First-principles data

According to ωB97M-V//ωB97X-D3(BJ), gaseous RuCl(CO) (name: carbonylchlororuthenium) (remark: a ground state's spin is unsure) has a ΔEel(quartet → doublet) of 0.14 eV. According to B2GP-PLYP-D3(BJ)//ωB97X-D3(BJ), gaseous Nb(O)H⁻ (quartet, anion of: hydridooxoniobium) (remark: the doublet is spin-contaminated, so the true gap may differ much; a ground state's spin is unsure) has a ΔEel(quartet → doublet) of 0.05 eV. According to B2GP-PLYP-D3(BJ)//ωB97X-D3(BJ), gaseous VO(OH)⁻ (quartet, anion of: hydroxooxovanadium) (remark: the doublet is spin-contaminated, so the true gap may differ much) has a ΔEel(quartet → doublet) of 0.42 eV. At the ωB97M-V//ωB97X-D3(BJ) level, gaseous PdS⁺ (quartet, cation of: palladium monosulfide) (remark: the doublet is spin-contaminated, so the true gap may differ much) shows a ΔEel(quartet → doublet) of 0.27 eV. According to ωB97M-V//ωB97X-D3(BJ), gaseous Nb(NEt2)2 (name: bis(diethylamido)niobium) (remark: the doublet is spin-contaminated, so the true gap may differ much) has a ΔEel(quartet → doublet) of 0.31 eV. At the PBE0-D3(BJ)//ωB97X-D3(BJ) level, gaseous Nb(NtBu)H⁻ (quartet, anion of: (tert-butylimido)hydridoniobium) (remark: the doublet is spin-contaminated, so the true gap may differ much; a ground state's spin is unsure) shows a ΔEel(quartet → doublet) of 0.10 eV. According to ωB97M-V//ωB97X-D3(BJ), gaseous CoCp(CNMe)⁺ (quartet, cation of: (cyclopentadienyl)(methyl isocyanide)cobalt) (remark: the doublet is spin-contaminated, so the true gap may differ much) has a ΔEel(quartet → doublet) of 0.39 eV. According to B2GP-PLYP-D3(BJ)//ωB97X-D3(BJ), gaseous Rh(NMe2)⁺ (quartet, cation of: (dimethylamido)rhodium) (remark: the doublet is spin-contaminated, so the true gap may differ much; a ground state's spin is unsure) has a ΔEel(quartet → doublet) of 0.21 eV.